First-principles data

Calculations on KRhSe2 (11-20) (R3m, No. 160) (5.7 Å film) with r2SCAN+D3(BJ) yield a conduction band minimum below the vacuum level of 3.48 eV. With HSE06 hybrid DFT, we obtain for Ca2CdO3 (001) (Immm, No. 71) (5.0 Å film) a conduction band minimum below the vacuum level of 1.80 eV. With HSE06 hybrid DFT, we obtain for a Se-for-Te substitution (Se(Te)) in a sheet of tungsten telluride (WTe2) (4.17% Se) a conduction band minimum below the vacuum level of 3.48 eV. Calculations on a (100) slab of gallium(III) arsenide (GaAs) (P42/mnm, No. 136) (13.8 Å film) with GGA-PBEsol yield a conduction band minimum below the vacuum level of 4.17 eV. Experiment gives GaAs (F-43m) an electron affinity of 4 eV (single crystal, (100) face, photoemission yield spectroscopy). With r2SCAN meta-GGA, we obtain for CaZnAsH (11-20) (R-3m, No. 166) (8.2 Å film) a conduction band minimum below the vacuum level of 2.67 eV. Calculations on a 2D form of MgS2C2O6F6 (R-3, No. 148) (2 layers) with rVV10 yield a conduction band minimum below the vacuum level of 1.58 eV. Calculations on a Br-for-I substitution (Br(I)) in a sheet of cadmium(II) iodide (CdI2) (1 in 24) with r2SCAN meta-GGA yield a conduction band minimum below the vacuum level of 3.76 eV. With TASK, we obtain for Cs2MgI4 (100) (I4/mmm, No. 139) (14.5 Å film) a conduction band minimum below the vacuum level of 1.00 eV. With HSE06 hybrid DFT, we obtain for the (010) surface of InGa4PAs4 (Imm2) (4.0 Å film) a conduction band minimum below the vacuum level of 3.41 eV. Calculations on a 2D form of GaSBr (Pmn21, No. 31) (1 layer) with TASK yield a conduction band minimum below the vacuum level of 3.43 eV. Calculations on Cd2HgO3 (010) (Imm2, No. 44) (5.4 Å film) with r2SCAN meta-GGA yield a conduction band minimum below the vacuum level of 5.00 eV. Calculations on In3Al2Sb5 (100) (I-4m2, No. 119) (9.0 Å film) with HSE06 hybrid DFT yield a conduction band minimum below the vacuum level of 3.74 eV. With HSE06 hybrid DFT, we obtain for Li2PbGeS3Se (010) (Cm, No. 8) (9.2 Å film) a conduction band minimum below the vacuum level of 2.84 eV. Calculations on a 2D form of molybdenum dioxydichloride (MoO2Cl2) (Cc, No. 9) (2 layers) with TASK yield a conduction band minimum below the vacuum level of 5.82 eV. Calculations on a (100) slab of zinc(II) selenide (ZnSe) (Pmmn, No. 59) (8.0 Å film) with GGA-PBEsol yield a conduction band minimum below the vacuum level of 3.96 eV. In experiments on ZnSe (F-43m), the electron affinity is 4.09 eV (300 K). With GGA-PBEsol, we obtain for HgGeSe (010) (P21/m, No. 11) (7.9 Å film) a conduction band minimum below the vacuum level of 4.07 eV. Calculations on the (100) surface of Mg5STe4 (I-4m2) (9.0 Å film) with HSE06 hybrid DFT (remark: doubtful: the cells may differ in a second way, such as a distortion that only some of them made, so their differences needn't come from the stated change) yield a conduction band minimum below the vacuum level of 3.06 eV. With r2SCAN meta-GGA, we obtain for diamond cubic silicon (311) (13.1 Å film, hydrogen-capped) a conduction band minimum below the vacuum level of 3.74 eV. With GGA-PBEsol, we obtain for the (11-20) surface of InGaNAs (R3m) (9.3 Å film) a conduction band minimum below the vacuum level of 4.48 eV. Calculations on FrTlCl3 (110) (Fm-3m, No. 225) (11.7 Å film) with r2SCAN+D4 yield a conduction band minimum below the vacuum level of 5.00 eV. Calculations on monoclinic zirconium oxide (110) (P21/c, No. 14) (7.3 Å film) with r2SCAN meta-GGA yield a conduction band minimum below the vacuum level of 1.98 eV. As measured, ZrO2 (phase not stated) has an electron affinity of 2.07 eV. With HSE06+D3(BJ), we obtain for a 2D form of Mo2VSe5Te (Cm, No. 8) (1 layer) (remark: doubtful) a conduction band minimum below the vacuum level of 5.12 eV. Calculations on the (100) surface of RbO4Br (Pnma) (14.1 Å film) with GGA-PBEsol yield a conduction band minimum below the vacuum level of 3.66 eV. With TASK, we obtain for HfTiS4 (100) (P21, No. 4) (11.6 Å film) a conduction band minimum below the vacuum level of 5.27 eV.